With HSE06 on r²SCAN+rVV10 geometries, we obtain for non-polar orthorhombic HfO2 (space group Pbcn) (film constrained in plane to the (011) net of the polar phase, biaxially strained by +1%, in its own energetically favored orientation) (remark: not checked against measurements) an energy difference from the polar Pca2_1 film, E − E_film(Pca2_1) of 72.4 meV per formula unit. With HSE06 on r²SCAN+rVV10 geometries, we obtain for Ba-doped antipolar orthorhombic Pbca HfO2 with 3.12% Ba on the cation sites and 1.56% charge-compensating O vacancies on the O sites (film constrained in plane to the (001) net of the polar phase, biaxially strained by -3%, own lowest-energy orientation, alloy modeled by one Hf31BaO63 SQS) (remark: not checked against measurements) an energy difference from the polar Pca2_1 film, E − E_film(Pca2_1) of -98.4 meV per formula unit. Calculations on polar Pca2₁ Hf0.5Zr0.5O2 containing Y on 6.25% of cation sites together with compensating O-site vacancies on 1.56% of O sites (film constrained in plane to the (001) net of the polar phase, biaxially strained by +2%, own lowest-energy orientation, alloy modeled by one Hf15Zr15Y2O63 SQS) with DFT-LDA (remark: not checked against measurements) yield an energy difference from the polar Pca2_1 film, E − E_film(Pca2_1) of -13.3 meV per formula unit. Calculations on polar Pca2₁ HfO2 containing Al on 6.25% of cation sites together with compensating O-site vacancies on 1.56% of O sites (film constrained in plane to the (111) net of the polar phase, biaxially strained by +1%, own lowest-energy orientation, alloy modeled by one Hf30Al2O63 SQS) with r²SCAN+rVV10 (remark: not checked against measurements) yield an energy difference from the polar Pca2_1 film, E − E_film(Pca2_1) of 0.0 meV per formula unit. Calculations on Mg-doped antipolar orthorhombic Pbca ZrO2 with 3.12% Mg on the cation sites and 1.56% charge-compensating O vacancies on the O sites (film constrained in plane to the (001) net of the polar phase, biaxially strained by +1%, own lowest-energy orientation, alloy modeled by one Zr31MgO63 SQS) with r²SCAN+rVV10 (remark: not checked against measurements) yield an energy difference from the polar Pca2_1 film, E − E_film(Pca2_1) of -14.2 meV per formula unit. Calculations on orthorhombic antipolar HfO2 (space group No. 61, Pbca) containing silicon on 6.25% of its cation sites (film constrained in plane to the (111) net of the polar phase, biaxially strained by 0%, own lowest-energy orientation, alloy modeled by one Hf30Si2O64 SQS) with r²SCAN+rVV10 (remark: not checked against measurements) yield an energy difference from the polar Pca2_1 film, E − E_film(Pca2_1) of 15.6 meV per formula unit. Calculations on P42/nmc-phase ZrO2 whose cation sites are 3.12% Ca and whose O sites are 1.56% vacant, the vacancies compensating the dopant (film constrained in plane to the (111) net of the polar phase, biaxially strained by +1%, own lowest-energy orientation, alloy modeled by one Zr31CaO63 SQS) with GGA-PBEsol (remark: the same calculation in r2SCAN+rVV10 missed its lab check) yield an energy difference from the polar Pca2_1 film, E − E_film(Pca2_1) of 15.4 meV per formula unit.